DFT results

1. alpha-alumina, complex formed by a Ca substitutional on Al and a F substitutional on O, in the q = 0 charge state: r2SCAN (remark: such values missed their lab check, which had only other elements) initial-state Al 2p core-level binding-energy shift relative to the perfect crystal, averaged over 2 atoms 2.4 Å from the defect center 0.34 eV, initial-state Al 2p core-level shift ΔEB with respect to the perfect crystal for the atom at 2.6 Å from the defect centre 0.46 eV
2. 2H-aluminum nitride, complex formed by a Ge substitutional on Al and a Zr substitutional on Al, in the q = 0 charge state: r2SCAN (remark: such values missed their lab check, which had only other elements) initial-state Al 2p core-level binding-energy shift relative to the perfect crystal, averaged over 2 atoms 2.8 Å from the defect center 0.17 eV, initial-state Al 2p core-level shift ΔEB with respect to the perfect crystal for the atom at 2.9 Å from the defect centre -0.27 eV, initial-state Al 2p core-level binding-energy shift relative to the perfect crystal, averaged over 2 atoms 3.4 Å from the defect center 0.20 eV, initial-state Al 2p core-level shift ΔEB with respect to the perfect crystal for the atom at 3.7 Å from the defect centre -0.08 eV, initial-state Al 2p core-level shift ΔEB with respect to the perfect crystal for the atom at 3.9 Å from the defect centre -0.09 eV